Simulation summary

| crystal | symmetry | system | method | remark | result |
|---|---|---|---|---|---|
| gaseous HfS | - | name: hafnium monosulfide | ωB97M-V//ωB97X-D3(BJ) | not checked against measurements; includes a large, rough spin-orbit shift | vertical electron affinity 1.04 eV; adiabatic electron affinity 1.14 eV; anion vertical detachment energy 1.30 eV |
| fluorinated anatase TiO2(101), with 10.3 F per nm² | - | reaction Ti* + 4 F* + 4 Hhfac(g) → Ti vacancy + Ti(hfac)4(g) + 4 HF(g) at a top Ti atom (originally bonded to 4 O and 2 F), A = 1.16 nm² per surface cell | HSE06-D3(BJ)//r2SCAN+rVV10 | r2SCAN+rVV10 missed its lab check on which materials etch | overall reaction energy per atom removed 4.66 eV |
| isolated Ru adatom on the bare GaN(10-10) surface | - | - | transition-state theory on r2SCAN+rVV10 | this method missed its lab check on barriers | rate per path of hopping in the easiest direction (25 °C) 1.6e+09 s⁻¹; rate per path of hopping in the easiest direction (100 °C) 6.4e+09 s⁻¹; rate per path of hopping in the easiest direction (250 °C) 3.2e+10 s⁻¹; rate per path of hopping in the easiest direction (400 °C) 7.7e+10 s⁻¹ |
| CH2CCHC(ads) → CHCCHC(ads) + H(ads) on the Ru(10-15) surface | - | - | harmonic transition-state theory on rev-vdW-DF2 | this method missed its lab check on barriers | log10 of the forward rate constant in s⁻¹ (200 °C) 5.8; log10 of the forward rate constant in s⁻¹ (300 °C) 7.1; log10 of the forward rate constant in s⁻¹ (400 °C) 8.1; log10 of the backward rate constant in s⁻¹ (300 °C, per site at unit coverages) 5.6 |
| gaseous Sr(iPr-amd)2 | - | iPr-amd: N,N'-diisopropylacetamidinato | PBE0-D3(BJ) | - | Sr-N distance (centre to ligand) 2.482 Å; intrinsic atomic orbital charge on the central Sr 1.78 e; Bader charge on the central Sr 1.63 e |
| F-doped Σ9 (114)[1-10] symmetric tilt grain boundary in bcc Mo | - | interstitial impurity, 2.37 impurity atoms per nm² | DFT (r2SCAN) | - | shortest F-Mo distance 2.15 Å; Bader charge of the F solute -0.82 e; expansion normal to the boundary, relative to the clean one 0.17 Å |
| HF-adsorbed α-quartz SiO2(0001) (1.4 molecules/nm², initially bare with Si–O–Si termination) | - | reaction HF(g) → HF(surface, split or whole), A = 1.44 nm² per surface cell | HSE06//r2SCAN+rVV10 | not checked against measurements; a rebuilt layer, which a real surface needn't reach | mean reaction energy (from zero up to this coverage) -1.24 eV; mean reaction energy (from 0.7 per nm² up to this coverage) -1.23 eV |
| intact Zn–O bond near the amorphous HfO2/amorphous InGaZn4O7 interface | - | 0.2 Å into the amorphous HfO2 from interface 1, total charge 0, reaction: among the atoms of Zn-O + H2O, a step that breaks O-Hf and O-H and forms Ga-O, Zn-O, Zn-O, O-Hf and O-H | RPBE | one path at one site in one model; a more direct path may be much lower; not checked against measurements | energy of the transition state relative to the neutral site alone and H2O in the gas 1.32 eV |
| monoclinic HfO2 | No. 14 | oxygen divacancy (V_O–V_O), most stable configuration of each charge state | hybrid DFT (HSE06) | the pair may not be bound; an unsure charge correction; its two charges lie on unlike sites or axes; not checked against measurements | pressure coefficient of the transition level's height above the valence band (+4/+3) -41 meV/GPa; pressure coefficient of the transition level's depth below the conduction band (+4/+3) 42 meV/GPa |
| polar o-phase of Hf0.5Zr0.5O2 (Pca2₁) | - | biaxially strained (-1%) (111) film, single Hf16Zr16O64 SQS, coherent polarization reversal by exchange of the polar and nonpolar spacer layers | DFT (LDA) | not checked against measurements | switching barrier 55.0 meV per formula unit; spontaneous polarization (half the charge switched along c) 58.5 μC/cm² |
| NiAl | Pm-3m | interstitial Al | RPBE | the same calculation in r2SCAN missed its lab check on diffusion in compounds; its lowest form is Al on Ni's site plus Ni interstitial; a lower path may exist | migration barrier 0.32 eV; activation energy of diffusion, formation plus migration (stoichiometric crystal at 300 °C) 5.32 eV; migration barrier counted from the lowest metastable state on its path 0.10 eV |
| initially bare InP(110), after adsorbing 4.1 F per nm² | - | removal of one surface atom as InF3(g), 1.47 nm² cell | RPBE//r2SCAN+rVV10 | not checked against measurements; a rebuilt layer, which a real surface needn't reach; an upper bound | removal energy (at the easiest site found, with any ligands taken from the surface) 2.83 eV |
| gas-phase reaction Ru(iPr-amd)2(CO)2 → Ru(iPr-amd)(CO)2 + iPr-amd | - | iPr-amd: N,N'-diisopropylacetamidinato | r2SCAN-D4//PBE0-D3(BJ) | not checked against measurements | bond dissociation enthalpy at 298 K 304.8 kJ/mol |
| Si | - | Co on a lattice site (Co_Si), charge -1, spin 1, about Cs symmetry, nucleus: Si with 4 Si at 2.35 to 2.36 Å, 5.93 Å from the atom with the most spin, mean of 4 alike | r2SCAN on HSE06 geometries | the isotropic part lacks core polarization | isotropic ²⁹Si hyperfine coupling a -9.08 MHz; axial ²⁹Si hyperfine coupling b (A∥ = a + 2b) -1.06 MHz |
| 2H-WSe2 | P63/mmc | As on Se's site, with the pure elements as reservoirs | rev-vdW-DF2 with HSE06 band edges | not checked against measurements | formation energy with Fermi level in mid gap 1.02 eV; most stable charge with Fermi level in mid gap -1 e |
| electron-impact fragmentation of IrO2(OH) gas into the cation IrO(OH)⁺ and the atomic anion O⁻ | - | - | ωB97M-V//ωB97X-D3(BJ) | not checked against measurements; unsure, as CCSD(T) disagrees | thermochemical threshold energy at 0 K 12.48 eV |